Computed values

N2H4/α-Al2O3(0001) (clean surface), molecularly adsorbed at 0.73 per nm²
functional: r2SCAN+rVV10
shortest bond length between an N atom of the adsorbate and an Al atom of the surface: 1.96 angstrom
largest change in N-N bond length on adsorption: 0.041 angstrom
largest change in nitrogen-hydrogen bond length on adsorption: 0.012 angstrom

Al(Me-amd)(CH3)2 adsorbed on Al-terminated θ-CuAl2(001), Me-amd: N,N'-dimethylacetamidinate
functional: rev-vdW-DF2
remark: some starts fell apart, so it may be short-lived
closest N(ads)–Al(surf) contact: 1.95 angstrom
closest C(ads)–Al(surf) contact: 2.11 angstrom
length of the longest Al-C bond within the adsorbed species: 2.51 angstrom
length of the longest Al-N bond within the adsorbed species: 1.99 angstrom
length of the longest C-N bond within the adsorbed species: 1.54 angstrom
C–C bond distance in the adsorbate: 1.53 angstrom

Ti(N(CH3)2)3Cp adsorbed on Al-terminated γ-TiAl(110)
functional: rev-vdW-DF2
closest N(ads)–Al(surf) contact: 2.11 angstrom
length of the longest Ti-N bond within the adsorbed species: 2.22 angstrom
length of the longest C-N bond within the adsorbed species: 1.49 angstrom
length of the longest Ti-C bond within the adsorbed species: 2.41 angstrom
longest intra-adsorbate C-C bond length: 1.42 angstrom

N2 on clean AlN(10-10), molecularly adsorbed at 1.08 per nm²
functional: r2SCAN+rVV10
shortest bond length between an N atom of the adsorbate and an Al atom of the surface: 2.13 angstrom
largest change in N-N bond length on adsorption: 0.001 angstrom

Al/Ni-terminated NiAl(110) with adsorbed CH3CH(CH3)NCHCH3
functional: rev-vdW-DF2
closest N(ads)–Al(surf) contact: 2.07 angstrom
longest intra-adsorbate C-C bond length: 1.53 angstrom
length of the longest C-N bond within the adsorbed species: 1.48 angstrom

pyridine adsorbed on bare Al(111), coverage 0.91 per nm², intact
functional: r2SCAN+rVV10
shortest bond length between an N atom of the adsorbate and an Al atom of the surface: 2.08 angstrom
largest change in carbon-nitrogen bond length on adsorption: 0.012 angstrom

NH2 adsorbed on Al-terminated Al3Ti(110)
functional: rev-vdW-DF2
closest N(ads)–Al(surf) contact: 1.98 angstrom
N-H bond length of the adsorbed species: 1.03 angstrom